Simulation summary

HSE06 gives MgGa2SnN4 (space group Pc) a V/N of 12.5 Å^3/atom.